Calculated properties

SrCu2SiSe4 (Ama2) | PBE | calculated least direct gap: 1.28 eV
LuI3 (R-3) | r2SCAN+D4 | calculated least direct gap: 3.61 eV; vs measured: band gap 4.2 eV
KMgP (P4/nmm) | r2SCANh | calculated least direct gap: 2.80 eV | density: 2.10 g/cm³ | energy above competing phases: -170 meV/atom
rhombohedral K<sub>2</sub>Sn<sub>2</sub>O<sub>3</sub> | HSE06 | calculated least direct gap: 1.73 eV